Computed values

DFT (PBEsol) predicts that NbWMo2Si8 (niobium tungsten molybdenum silicide) (space group P4/mmm) has a density of states within about 0.4 eV of the Fermi level of 0.207 states/eV per atom. SOGGA predicts that ordered Hf2.5Zr3.5FeNi (space group C2) has a density of states within about 0.4 eV of the Fermi level of 1.056 states/eV per atom, a spin polarisation near the Fermi level of -1.50 % and a largest spin moment on one atom of 0.368 μB.